formula, symmetry, case, theory, remark, result
orthorhombic Ag3PSe4, Pmn21, "(100)-oriented surface, 15.7 Å film", SCAN, -, VBM depth below vacuum 5.53 eV
tetragonal MgEr2, I4/mmm, -, GGA-PBEsol, -, formation enthalpy -0.09 eV/atom
γ-Ba4Ta2O9, P63/m, "substitutional Bi impurity at the Ba site (site 3 of 3), 1 in 8", DFT-LDA, doubtful: it includes the strain energy of another functional's geometry, substitution energy E_sub 5.44 eV
monoclinic Cd4HgTe2Se3, Cm, -, GGA-PBEsol, -, unit cell dimension c 18.27 Å; density 6.170 g/cm^3; average nearest-neighbor distance ⟨dNN⟩ 2.675 Å; average distance d_avg from Te to the 4 nearest atoms 2.784 Å